Task: estimate the r²SCAN+rVV10 result for the etch step (*Si)GeH(OH)2 → *SiH + Ge(OH)2(g) (Ge(OH)2 leaving) on H-terminated Si(111) with one H per top-layer Si atom (surface area of 1.15 nm² per cell) (remark: not checked against measurements).
Answer: reaction energy (to the adsorbed products, before desorption) 0.56 eV

Task: estimate the r2SCAN result for a Zn atom (bonded to 4 O; 3.76 Å from the defect) at an O vacancy holding one H (charge +1; as H on metal; the missing O was bonded to 2 Ga and 1 Zn; nearest metals Ga at 1.8 Å, Zn at 1.9 Å, Zn at 2.5 Å, Ga at 3.2 Å and Zn at 3.6 Å) in amorphous ternary oxide containing gallium and zinc in a mole ratio of 1 to 2 (remark: such values missed their lab check; a learned potential made the glass; includes a lasting rearrangement of the glass).
Answer: quadrupole coupling C_Q of ⁶⁷Zn 33.7 MHz and field-gradient asymmetry η 0.11

Q: What does PBEsol on HSE06 geometries give for the model's 24 Ga atoms bonded to six O in the β-Ga2O3 in a stack of β-phase Ga2O3(001) with an amorphous SiO2 overlayer (remark: atoms' shifts narrowly missed their lab check; one small model of the interface)?
A: The mean initial-state Ga 2p binding-energy shift (relative to the mean line inside the β-Ga2O3) is -0.05 eV, the lowest initial-state Ga 2p binding-energy shift (relative to the mean line inside the β-Ga2O3) is -0.99 eV and the highest initial-state Ga 2p binding-energy shift (relative to the mean line inside the β-Ga2O3) is 0.67 eV.

Task: estimate the rev-vdW-DF2 result for the reaction (MeCp)* + O* → cyclo[C(CH2)CHCHCHCH]* + OH* on Pt(111) (remark: the barrier may be too low, as DFT didn't follow the whole path).
Answer: C-H distance in the transition state (breaking bond) 1.40 Å, H-O distance in the transition state (forming bond) 1.18 Å, magnitude of the transition state's imaginary frequency (rigid slab) 1082 cm-1, net Bader charge on the adsorbate in the transition state -0.39 e and zero-point correction to the forward barrier -0.15 eV

Task: estimate the r²SCAN+rVV10 result for a free-standing (111) film of 4 cation layers cut from polar orthorhombic (Pca21) Hf0.5Zr0.5O2 (polar axis c, Hf and Zr in alternate planes, with 1 × (F⁻ added on the positive face and O replaced by F on the negative face) per 45 Å² cell) (remark: not checked against measurements).
Answer: surface stress along the cell's 7.14 Å edge (positive if tensile) 4.59 N/m, surface stress perpendicular to the cell's 7.14 Å edge (positive if tensile) 3.15 N/m and magnitude of the shear surface stress along the cell's 7.14 Å edge 0.18 N/m

Task: estimate the LDA result for Ce-substituted Pca2₁ ZrO2, 6.25% of cation sites (εxx = εyy = 0% referred to the polar phase's (001) plane, this phase's own lowest-energy orientation, one SQS realization, Zr30Ce2O64) (remark: not checked against measurements).
Answer: energy relative to the polar Pca21 film 0.0 meV per formula unit

Task: estimate the HSE06 (relaxed in HSE06) result for fluorine substituting for oxygen in amorphous Ga2O3 (O position with first-shell Ga at 1.84, 1.84, 1.91 Å in the undefected host, EF at the CB minimum, (1/2)F2 and (1/2)O2 as energy references) (remark: a learned potential made the glass; not checked against measurements; one site in one model; may include the glass's own relaxation).
Answer: formation energy (charge +1) 1.27 eV

Task: estimate the rev-vdW-DF2 result for the reaction NO* → N* + O* on Si-terminated CoSi2(111).
Answer: N-O distance in the transition state (breaking bond) 1.69 Å, magnitude of the transition state's imaginary frequency (rigid slab) 355 cm-1, net Bader charge on the adsorbate in the transition state -1.94 e and zero-point correction to the forward barrier -0.05 eV

Task: estimate the HSE06+rVV10 on r²SCAN+rVV10 geometries result for free-standing monolayer h-BN with a Stone-Wales defect and one adsorbed Ag atom (adsorption from the upper side, 72 sheet atoms per supercell) (remark: the atom heals the defect).
Answer: highest filled level relative to the vacuum (on the atom's side) -4.52 eV and lowest empty level relative to the vacuum (on the atom's side) -2.95 eV

Task: estimate the HSE06 on r²SCAN+rVV10 geometries result for an unsupported 8-cation-layer (011) slab cleaved from ferroelectric o-HfO2 (Pca21) (polar axis [001], adsorbed species: OH⁻ (positive face) and H⁺ (negative face), 2 each per 37 Å²) (remark: not checked against measurements).
Answer: energy of the crystal that it was cut from relative to the bulk monoclinic (P21/c) phase 72.4 meV per cation

Q: What does TASK give for an interface-adjacent O vacancy for o-Hf0.5Zr0.5O2(100) on a-SiO2 (d = 3.3 Å from interface 2 into a-SiO2, local coordination 2 × Si) (remark: one site in one model; the same calculation in HSE06 missed its lab check)?
A: The effective correlation energy U (charge +1) is -1.06 eV.

Q: What does HSE06 (partly with r²SCAN force constants) + T-matrix and Boltzmann transport give for C on O's site in bixbyite In2O3 (Ia-3) (charge -1, 1 unpaired electron, no free-carrier scattering, 1e20 defects/cm³, 300 K, relaxation-time approximation) (remark: the same calculation in r2SCAN missed its lab check on dopants that give free carriers; the defect's scattering is probably a little low; leaves out scattering by the defect's spin or reorientation; the change in the bonds probably reaches beyond the atoms calculated)?
A: The phonon frequency (below which 50% of the heat is carried) is 1.4 THz and the phonon mean free path (below which 50% of the heat is carried) is 120 nm.

Q: What does r²SCAN + T-matrix and Boltzmann transport give for Sb on In's site in zinc-blende InP (F-43m) (charge +2, no free-carrier scattering, 1e20 defects/cm³) (remark: this method missed its lab check on dopants that give free carriers; the defect's scattering is probably a little low)?
A: The lattice thermal conductivity at 200 K is 59.8 W/(m K), the lattice thermal conductivity at 400 K is 30.2 W/(m K) and the lattice thermal conductivity at 600 K is 19.1 W/(m K).

Q: What does r2SCAN give for Zn at the (10-13)[1-210] symmetric tilt grain boundary in hcp Ru (taking the place of ruthenium atoms, 4.5 solute atoms per square nanometre)?
A: The shortest Zn-Ru distance is 2.51 Å, the shortest Zn-Zn distance is 2.70 Å, the Bader charge of the Zn solute is 0.27 e and the expansion normal to the boundary, relative to the clean one is -0.02 Å.

Task: estimate the CCSD(T)//ωB97X-D3(BJ) result for the gas-phase electron-impact dissociative ionization Co(O)H2 + e⁻ → H⁺ + Co(O)H + 2e⁻ (remark: not checked against measurements; some of this molecule's thresholds have a large triples correction; spin-contaminated; a species has a lower, rearranged form; the neutral has a lower form).
Answer: thermochemical threshold energy at 0 K 15.19 eV

Task: estimate the LC-ωPBE-D3(BJ)/SMD//B3LYP-D4 result for the Si–N bond-breaking reaction between NH2O⁻ and a cluster mimicking silicon nitride (Si(NH2)3-NHSiH3) under aqueous conditions (with 3 extra explicit water molecules and 1 M etchant, via an associative route) (remark: this method missed its lab check; in ωB97M-V/SMD it lies below a neighboring minimum, so is no barrier from that side).
Answer: Gibbs energy of the third transition state relative to the separated reactants (Si-N breaks, 25 °C) 56.6 kJ/mol

Q: What does r2SCAN give for In2O3:Ga (Ia-3, 6.25% of In sites, [Ga] = 1.9×10²¹ cm⁻³) (periodic array of neutral dopants, site beside 6 O, at the undoped r2SCAN lattice, site symmetry -3) (remark: not checked against measurements; another form is close in energy, and other methods may prefer it)?
A: The mean nearest-neighbor distance of Ga is 2.050 Å, the displacement of Ga from the lattice site is 0.00 Å, the mean nearest-neighbor distance of the replaced atom in the undoped host is 2.183 Å, the mean linear lattice strain if the cell were freed is -0.531 %, the linear lattice strain per dopant density is -2.78 Å³ and the calculated change in the band gap from the dopants' lattice strain alone is 0.090 eV.

Task: estimate the r²SCAN+rVV10//rev-vdW-DF2 result for Cl loss from SiH2Cl2* to give SiH2Cl* and Cl* on the Si-terminated (10-12) facet of NbSi2 already carrying 5.2 I adatoms per nm² (in-plane cell area 1.53 nm²) (remark: the same calculation in rev-vdW-DF2 missed its lab check on clean surfaces' barriers; the surface itself rearranges).
Answer: activation barrier from the adsorbed reactant 1.25 eV, reverse activation barrier from the separately adsorbed products 1.84 eV and energy of the transition state relative to the gas-phase reactant 0.73 eV

Q: What does HSE06 on r²SCAN geometries give for bismuth-doped silicon (Fd-3m) with a substitutional dopant concentration of 7.7×10²⁰ cm⁻³ (1.56 at.%) (periodic dopants in the neutral charge state, lattice vectors of the r2SCAN-relaxed undoped host, spin-orbit effects omitted) (remark: this method missed its lab check)?
A: The Fermi level above the valence band edge is 1.286 eV, the optical effective mass of the electrons is 0.349 m_e and the unscreened plasma energy is 1.75 eV.

Task: estimate the ωB97M(2)//PBE0-D3(BJ) result for the gas-phase reaction ScCl3 → ScCl2 + Cl (remark: not checked against measurements).
Answer: reaction enthalpy at 298 K 494.6 kJ/mol

Task: estimate the r2SCAN result for an O atom (bonded to 2 In and 1 Ga; 3.27 Å from the defect) at an O vacancy (charge 0; the missing O was bonded to 1 In and 2 Ga; nearest metals Ga at 1.6 Å, Ga at 1.8 Å, In at 2.2 Å, Ga at 3.2 Å and Ga at 3.5 Å) in amorphous ternary oxide containing indium and gallium in a mole ratio of 1 to 2 (remark: such values missed their lab check; a learned potential made the glass).
Answer: quadrupole coupling C_Q of ¹⁷O 4.12 MHz and field-gradient asymmetry η 0.79

Task: estimate the CCSD(T)//ωB97X-D3(BJ) result for the gas-phase electron-impact dissociative ionization ZnCl(NH2) + e⁻ → Cl⁺ + Zn(NH2) + 2e⁻ (remark: not checked against measurements).
Answer: thermochemical threshold energy at 0 K 17.59 eV

Q: What does r²SCAN+rVV10 give for HfO2 in the polar orthorhombic Pca2_1 structure with Al replacing 3.12% and Sc replacing 3.12% of the cations, charge-balanced by vacancies on 1.56% of the O sites (unstressed, a single quasi-random Hf30AlScO63 supercell, uniform P reversal in which polar and spacer layers trade places) (remark: this method missed its lab check; another path to the same state is lower; real films switch at far lower fields)?
A: The intrinsic coercive field from the path's steepest slope (forward) is 16.5 MV/cm and the intrinsic coercive field from the path's steepest slope (backward) is 13.6 MV/cm.

Q: What does LAK + Landauer transport give for interstitial N at the (112)[1-10] symmetric tilt grain boundary in C11b MoSi2 (solute coverage of 4.89 nm⁻²) (remark: the same calculation in r2SCAN missed its lab check on pure metals' clean boundaries; the solute changed the boundary's structure; may not be converged; sensitive to the cell, as the crystal has few channels)?
A: The specific resistance added to the clean boundary's is 94.2 fΩ m², the specific resistance is 111 fΩ m², the mean electron reflection probability is 92.8 % and the Landauer conductance per area is 0.008390 ×10¹⁵ S/m².

Task: estimate the r2SCAN result for Ta replacing Al in 2H-AlN (charge +2, atom: N with 1 Ta at 1.94 Å and 3 Al at 1.94 to 1.96 Å, 1.9 Å from the defect).
Answer: Bader charge of N (ground state) -2.06 e and change in the Bader charge of N (from the perfect crystal) 0.34 e

Task: estimate the DD-RSH-CAM result for a Ti interstitial in α-SnO (P4/nmm).
Answer: distance from the Ti atom to its nearest neighbour, O (charge +2) 1.90 Å and distance from the Ti atom to its nearest neighbour, O (charge +1) 1.90 Å

Task: estimate the transition-state theory on ωB97M-V//PBE0-D3(BJ) with Lindemann falloff result for the gas-phase reaction Zn(C2H5)Br → ZnHBr + C2H4 (remark: this method missed its lab check on main-group rates).
Answer: log10 of the rate constant in s⁻¹ (300 °C, in 100 Pa of N2) -6.7

Q: What does HSE06 (relaxed in HSE06) give for nitrogen substituting for oxygen in amorphous indium zinc oxide with In:Zn = 1:1 (O site, original bond lengths Zn–O 1.95 Å, In–O 2.07 Å, Zn–O 2.08 Å, In–O 2.14 Å) (remark: a learned potential made the glass; not checked against measurements, and a related check on crystals missed; one site in one model)?
A: The reaction energy of filling the O vacancy (negative if favourable) (from ½N2, charge 0 when empty and -1 when filled, Fermi level at the conduction band minimum) is 0.70 eV and the reaction energy of filling the O vacancy (negative if favourable) (from ½N2, charge +2 when empty and -1 when filled, Fermi level at the conduction band minimum) is 0.52 eV.

Q: What does rev-vdW-DF2 give for the band of the symmetric Si-Cl stretch of Cl bonded to Si (mixed with the motion of the slab's own bonds; skeletal bend at Si bonded to three Cl and O; one mode per cell) at the reacting site after the step O-H* + Si(nPr)Cl3 → O-SiCl3* + C3H8 on hydroxylated α-cristobalite SiO2(101) (single silanols, 4.9 OH/nm²) (in-plane cell area of 1.6 nm²) (remark: not checked against measurements; the product may have lower forms; less sure, as it couples to atoms that were held)?
A: The infrared intensity (per cell, field normal to the surface) is 29 km/mol.

Task: estimate the RPBE on r²SCAN+rVV10 geometries result for an orthorhombic (Pca2_1) Hf0.5Zr0.5O2(001) ferroelectric capacitor with W(110) electrodes at zero bias (8 cation planes thick, ordered alloy, bcc W strained to fit the film, abrupt single-domain model, polarization counted from cubic fluorite, with Ta in place of all the outermost cations and 1/2 O added for each outermost cation at its top interface, polarized away from the top interface) (remark: not checked against measurements).
Answer: out-of-plane electric field in the film (negative if it opposes the polarization) 0.3 MV/cm

Task: estimate the r²SCAN + harmonic transition-state theory result for N hopping between interstitial positions in TiSi (Pnma) (along the [010] axis of most rapid transport, exposed to NH3 and H2 at 1 bar each, treated as a dilute solid solution with no compound precipitation) (remark: not checked against measurements).
Answer: log10 of the permeability in atoms/(m s) (100 °C) -5.7, log10 of the permeability in atoms/(m s) (400 °C) 7.4 and log10 of the permeability in atoms/(m s) (800 °C) 13.6

Q: What does ωB97M-V//ωB97X-D3(BJ) give for the gas-phase dissociative electron attachment e⁻ + IrF → Ir⁻ + F (remark: not checked against measurements; unsure, as CCSD(T) disagrees; includes a large, rough spin-orbit shift)?
A: The thermochemical threshold energy at 0 K is 2.78 eV.